DFT results

amorphous form of InGaZnO4, O atom (bonded to 2 Ga and 1 Zn; 3.30 Å from the defect) at an O vacancy holding one H (charge +1; as H on metal; the missing O was bonded to 1 In and 2 Zn; nearest metals Zn at 2.0 Å, In at 2.1 Å, Zn at 2.3 Å, Ga at 2.8 Å and Ga at 3.0 Å) / HSE06 on r²SCAN geometries (remark: such values missed their lab check; a learned potential made the glass) / quadrupole coupling C_Q of ¹⁷O 6.30 MHz